1. Na4Zn2TiSnS2Se6 (Cm): optB88-vdW (remark: doubtful: it includes the strain energy of another functional's geometry) ΔE_mix vs. Cm Na2ZnSnSSe3 and Cm Na2ZnTiSSe3 0.421 meV/atom